Computed values

a-Si<sub>3</sub>N<sub>4</sub> surface bearing 4.3 NH<sub>2</sub> groups and 4.3 NH groups per nm², reaction [C11H19O2]* + MoCl5 → Cl* + [C11H19O2]MoCl4 at a full inhibitor layer of 2,2,6,6-tetramethyl-3,5-heptanedione (enol) (bound by Hthd + NH2* → C11H19O2* + NH3; 1.7 per nm²), 1.16 nm² periodic slab model; r2SCAN+rVV10 (remark: not checked against measurements; a structure isn't fully relaxed; from a constrained structure, not a true saddle; its edge-sharing tetrahedra may be unusually reactive; one patch of a glass that a learned potential made; the slab has a lower form); transition-state energy relative to the separated reactants 4.44 eV